Simulation summary

Task: estimate the LDA result for CdMg5Te6 in C2, No. 5.
Answer: average distance from the Mg site to the atoms in its nearest-neighbour shell 2.910 Å